Relaxed structures from a DFT study of a free-standing 3.95 nm thick (110) film of Ir (Fm-3m); 29 atomic layers

They can include metastable forms, forms that only their symmetry keeps from distorting, and reference structures, such as a clean host or a free molecule. Many lattices were held, and may come from another functional.

A film (29 Ir atoms), relaxed in PBEsol:
29
Lattice="2.724 0 0 0 3.8524 0 0 0 53.1" pbc="T T F"
Ir 0 0 7.76
Ir 1.362 1.926 8.926
Ir 0 0 10.353
Ir 1.362 1.926 11.692
Ir 0 0 13.013
Ir 1.362 1.926 14.38
Ir 0 0 15.739
Ir 1.362 1.926 17.079
Ir 0 0 18.44
Ir 1.362 1.926 19.792
Ir 0 0 21.138
Ir 1.362 1.926 22.495
Ir 0 0 23.846
Ir 1.362 1.926 25.197
Ir 0 0 26.55
Ir 1.362 1.926 27.903
Ir 0 0 29.254
Ir 1.362 1.926 30.605
Ir 0 0 31.962
Ir 1.362 1.926 33.308
Ir 0 0 34.66
Ir 1.362 1.926 36.021
Ir 0 0 37.361
Ir 1.362 1.926 38.72
Ir 0 0 40.087
Ir 1.362 1.926 41.408
Ir 0 0 42.747
Ir 1.362 1.926 44.174
Ir 0 0 45.34

A film (29 Ir atoms), relaxed in r2SCAN:
29
Lattice="2.724 0 0 0 3.8524 0 0 0 53.1" pbc="T T F"
Ir 0 0 7.615
Ir 1.362 1.926 8.786
Ir 0 0 10.225
Ir 1.362 1.926 11.58
Ir 0 0 12.908
Ir 1.362 1.926 14.287
Ir 0 0 15.658
Ir 1.362 1.926 17.006
Ir 0 0 18.382
Ir 1.362 1.926 19.742
Ir 0 0 21.099
Ir 1.362 1.926 22.466
Ir 0 0 23.823
Ir 1.362 1.926 25.188
Ir 0 0 26.55
Ir 1.362 1.926 27.912
Ir 0 0 29.277
Ir 1.362 1.926 30.634
Ir 0 0 32.001
Ir 1.362 1.926 33.358
Ir 0 0 34.718
Ir 1.362 1.926 36.094
Ir 0 0 37.442
Ir 1.362 1.926 38.813
Ir 0 0 40.192
Ir 1.362 1.926 41.52
Ir 0 0 42.875
Ir 1.362 1.926 44.314
Ir 0 0 45.485
